Calculated properties

Formula & Method & Interface energy [J/m²] \\
\hline
Si(111) contacted by V$_{3}$Si, with Ge segregation & r2SCAN & 0.815 \\
WSi2 on InAlAs2(110) & r2SCAN & 1.85 \\
Mo on ZnTe(001) & r2SCAN & 1.57 \\
AlGaAs$_{2}$(001) contacted by Ag & r2SCAN & 0.982 \\
TaSi2 on InP(001) & r2SCAN & 1.41 \\
ZrB2 on GaAs(001) & r2SCAN & 1.41 \\
GaSb(100) contacted by Re & r2SCAN & 1.61 \\
Cd$_{2}$SeTe(110) contacted by Sc$_{3}$Si$_{5}$ & r2SCAN & 0.131 \\
InAlP$_{2}$(110) contacted by Y$_{3}$Si$_{5}$ & r2SCAN & -0.104 \\
Si(110) contacted by Ni$_{2}$Si & r2SCAN & 1.03 \\
AlSb(110) contacted by RhGe & r2SCAN & 0.466 \\
BP(001) contacted by Mo & r2SCAN & 1.15 \\
Bi on Ge(001) & r2SCAN & 0.487 \\
CdZnTe$_{2}$(110) contacted by Ti$_{2}$AlC & r2SCAN & 0.00837 \\
CdSe(000-1) contacted by NiSi$_{2}$ & r2SCAN & 0.948 \\
CdSe(000-1) contacted by Cu & r2SCAN & 0.966 \\
AlGaSb$_{2}$(110) contacted by Ta & r2SCAN & 0.843 \\
SiGe(100) contacted by Pt & r2SCAN & -4.13 \\
Ge(100) contacted by PdSi & r2SCAN & 0.661 \\
GaSb(100) contacted by LaSi & r2SCAN & -0.424 \\
CaGe on SiGe(001) & r2SCAN & 0.654 \\
Ge(111) contacted by NiSi & r2SCAN & 0.978 \\
AlSb(110) contacted by YSb & r2SCAN & 0.412 \\
BeTe(110) contacted by TiSi & r2SCAN & 0.951 \\
TiSi2 on AlGaAs2(110) & r2SCAN & 1.20 \\
InAs(100) contacted by V$_{3}$Si & r2SCAN & 1.04 \\
YSb on InAlAs2(110) & r2SCAN & -0.364 \\
Si(110) contacted by YGe & r2SCAN & -0.148 \\
Ge(110) contacted by Ni$_{3}$Ge & r2SCAN & 0.809 \\
InAlP$_{2}$(110) contacted by Tl & r2SCAN & 0.703 \\
CdZnTe$_{2}$(110) contacted by Li & r2SCAN & -3.20 \\
CdZnTe$_{2}$(110) contacted by La & r2SCAN & -3.42 \\